Simulation summary

L12 HfIr<sub>3</sub>; r2SCAN meta-GGA; calculated band gap E<sub>g</sub>: 0.00 eV
triclinic C<sub>18</sub>H<sub>17</sub>NO in P-1, No. 2; HSE06 hybrid DFT; calculated band gap E<sub>g</sub>: 4.32 eV
monoclinic Mn<sub>2</sub>VO<sub>5</sub> in C2/c, No. 15; HSE06 hybrid DFT; calculated band gap E<sub>g</sub>: 1.83 eV
monoclinic Rb<sub>3</sub>YPu<sub>2</sub>Te<sub>6</sub> in C2/m, No. 12; r2SCAN+rVV10; calculated band gap E<sub>g</sub>: 0.69 eV
orthorhombic RbBa<sub>2</sub>PaO<sub>5</sub> in Immm, No. 71; HSE06 hybrid DFT; calculated band gap E<sub>g</sub>: 4.47 eV
trigonal Ir<sub>2</sub>Ga<sub>2</sub>Si in P-3m1, No. 164; HSE06 hybrid DFT; calculated band gap E<sub>g</sub>: 0.00 eV
monoclinic BaSn<sub>2</sub>GeBr<sub>8</sub> in P2/m, No. 10; HSE06 hybrid DFT; calculated band gap E<sub>g</sub>: 2.36 eV
monoclinic C<sub>13</sub>H<sub>11</sub>CuNO<sub>4</sub> in Cc, No. 9; HSE06 hybrid DFT; calculated band gap E<sub>g</sub>: 3.09 eV